Calculated properties

rev-vdW-DF2 with HSE06 band edges predicts that a Sr-on-Al substitution in zinc-blende aluminum arsenide (chemical potentials referenced to the elemental phases) (remark: not converged with the cell's size; not checked against measurements) has a ΔHf (EF = E_VBM + Eg/2) of 1.39 eV and a q minimizing the formation energy E_f(q) at EF = Eg/2 above the VBM of 0.00 e.
r²SCAN with HSE06 band edges gives a Si-on-Be substitution in wurtzite beryllium oxide (space group P6₃mc, #186) (chemical potentials referenced to the elemental phases) (remark: an unsure finite-size correction; not checked against measurements) a ΔHf (EF = E_VBM + Eg/2) of 4.28 eV and a q minimizing the formation energy E_f(q) at EF = Eg/2 above the VBM of 2 e.
r²SCAN with HSE06 band edges gives interstitial As in HfO2 (space group Pca21) (with the pure elements as reservoirs) (remark: a lower state may be missing; not converged with the cell's size; not checked against measurements) a ΔHf (EF = E_VBM + Eg/2) of 7.22 eV and a q minimizing the formation energy E_f(q) at EF = Eg/2 above the VBM of 3 e.
r²SCAN with HSE06 band edges predicts that a S-on-O substitution in HZO (space group P2₁, #4) (ordered alloy, substitution at a 2a site surrounded by 2 zirconium, 1 hafnium and 1 oxygen atoms on average 2.21 Å away, atoms exchanged with the pure elemental phases) (remark: not checked against measurements) has a ΔHf (EF = E_VBM + Eg/2) of 5.12 eV and a q minimizing the formation energy E_f(q) at EF = Eg/2 above the VBM of 0.00 e.
r²SCAN with HSE06 band edges gives interstitial P in wurtzite InN (space group P63mc) (with the pure elements as reservoirs) (remark: an unsure finite-size correction; a lower state may be missing; the guest may have taken a host atom's site; not checked against measurements) a ΔHf (EF = E_VBM + Eg/2) of -0.24 eV and a q minimizing the formation energy E_f(q) at EF = Eg/2 above the VBM of 5 e.
r²SCAN with HSE06 band edges predicts that an interstitial Zn atom in B-niobium pentoxide (chemical potentials referenced to the elemental phases) (remark: a lower state may be missing; not checked against measurements) has a ΔHf (EF = E_VBM + Eg/2) of -2.41 eV and a q minimizing the formation energy E_f(q) at EF = Eg/2 above the VBM of 2 e.
rev-vdW-DF2 with HSE06 band edges predicts that an Y-on-Sr substitution in cubic perovskite strontium titanate (chemical potentials referenced to the elemental phases) (remark: not checked against measurements) has a ΔHf (EF = E_VBM + Eg/2) of -1.78 eV and a q minimizing the formation energy E_f(q) at EF = Eg/2 above the VBM of 1 e.
rev-vdW-DF2 with HSE06 band edges gives a vanadium-on-Ge substitution in GeSi₃ (space group P-4m2, #115) (chemically ordered alloy, elemental reservoirs (Δμi = 0 for all species)) (remark: not checked against measurements) a ΔHf (EF = E_VBM + Eg/2) of 2.65 eV and a q minimizing the formation energy E_f(q) at EF = Eg/2 above the VBM of -1 e.
DFT-HSE06 predicts that a Re-on-C substitution in 3C-silicon carbide (chemical potentials referenced to the elemental phases) (remark: a hybrid suits this metal reservoir poorly; not checked against measurements) has a ΔHf (EF = E_VBM + Eg/2) of 7.22 eV, a q minimizing the formation energy E_f(q) at EF = Eg/2 above the VBM of 1 e, a defect formation energy of the +3 charge state for EF at the valence band edge of 5.16 eV, a defect formation energy of the +2 charge state for EF at the valence band edge of 5.38 eV, a defect formation energy of the +1 charge state for EF at the valence band edge of 6.11 eV and a defect formation energy of the 0 charge state for EF at the valence band edge of 7.87 eV.
DFT-HSE06 predicts that an interstitial O atom in ZB indium phosphide (chemical potentials referenced to the elemental phases) (remark: a lower state may be missing; not checked against measurements) has a ΔHf (EF = E_VBM + Eg/2) of -1.00 eV, a q minimizing the formation energy E_f(q) at EF = Eg/2 above the VBM of 0.00 e and a defect formation energy of the 0 charge state for EF at the valence band edge of -1.00 eV.
DFT-HSE06 gives an interstitial Au atom in 2H-tungsten disulfide (chemical potentials referenced to the elemental phases) (remark: a lower state may be missing; not checked against measurements) a ΔHf (EF = E_VBM + Eg/2) of 3.11 eV, a q minimizing the formation energy E_f(q) at EF = Eg/2 above the VBM of 1 e, a defect formation energy of the +1 charge state for EF at the valence band edge of 2.31 eV, a defect formation energy of the 0 charge state for EF at the valence band edge of 3.65 eV and a defect formation energy of the -1 charge state for EF at the valence band edge of 4.99 eV.
r²SCAN with HSE06 band edges gives interstitial Fe in beta-MoSi2 (space group P6222) (with the pure elements as reservoirs) (remark: an unsure finite-size correction; a lower state may be missing; not checked against measurements) a ΔHf (EF = E_VBM + Eg/2) of 3.42 eV and a q minimizing the formation energy E_f(q) at EF = Eg/2 above the VBM of -2 e.